With TPSS, we obtain for CeTi [R-3m] a ΔH_f of 0.3 eV atom⁻¹.

Calculations on AsHTe3 [R-3] with RPBE+D3 (remark: doubtful: it includes the strain energy of another functional's geometry) yield a ΔH_f of 0.3 eV atom⁻¹.

Calculations on Ge4PbSn [P3m1] with GGA-PBE (remark: doubtful: it includes the strain energy of another functional's geometry) yield a ΔH_f of 0.1 eV atom⁻¹.

With GGA-PBE, we obtain for a 2D form of ReS2Se2W a ΔH_f of -0.4 eV atom⁻¹.